Formula  Symmetry  Theory  Shear modulus (VRH average) [GPa]  Modulus of elasticity (Hill average) [GPa]  Elastic stiffness constant C11 [GPa]  Elastic stiffness constant C12 [GPa]  Elastic stiffness constant C13 [GPa]  Elastic stiffness constant C33 [GPa]
ordered Mg₀.₅Hg₀.₅Se₀.₅Te₀.₅  R3m  SevenNet-0 (machine-learned potential)  12.05  32.68  54.70  29.50  27.15  63.53
MgCdZnTe₃  P3m1  PET-OMAD-S+D3(BJ) (machine-learned potential)  13.97  37.96  66.52  34.36  31.07  76.01